First-principles data

We ran r2SCAN+U on Mo4O11 (Pmc21) and found that its size of the spin polarisation at Fermi level is 5 %.